Calculated properties

r²SCAN run on rhombohedral LaMg₈Sr₃ in R3m finished: principal component of the electric field gradient at the lanthanum site = -0.90 ×10²¹ V/m², EFG asymmetry parameter η at the La site = 0.00, magnitude of CQ(La) = 4.48 MHz, highest La NQR frequency = 0.961 MHz